compound, symmetry, case, theory, result
Ti2As, "P31m, No. 157", "neutral arsenic vacancy (V(As)) (site 2 of 2), As-rich case, periodic cell with 54 atoms", DFT-r2SCAN, formation energy 3.5 eV
Co2AgAl, "P-6m2, No. 187", "lead replacing silver (Pb(Ag)), 1 of 9 replaced", DFT-PBEsol, substitution energy 0.3 eV
Pt2Al3, "P-3m1, No. 164", "bismuth replacing platinum (Bi(Pt)), 1 of 12 replaced", r²SCAN+SOC, substitution energy 5.6 eV
U2N3, P-3m1, "(0001) surface, 11.3 Å film", HSEsol, total magnetic moment per atom 0.6 μ_B/atom
Hf2TaSi2, "P4/mbm, No. 127", "(100) surface plane, slab thickness = 10.2 Å", DFT-r2SCAN, ⟨dNN⟩ 2.578 Å; film thickness (nucleus to nucleus) 8.914 Å; minimum distance between any two atoms 2.431 Å
Ga2Al3P3Sb2, Cm, "Bi substituting for Sb (site 2 of 2), 1 in 6", r²SCAN+D3(BJ), calculated widest DOS gap near the Fermi level EF 0.811 eV; calculated energy gap between occupied and unoccupied states 0.811 eV
GaB3N3P, "P3m1, No. 156", "(11-20) surface plane, slab thickness = 7.2 Å", HSE12s, calculated smallest direct gap 1.553 eV
Co3GaIn3, "R-3m, No. 166", -, DFT-r2SCAN, E_form 0.1 eV atom⁻¹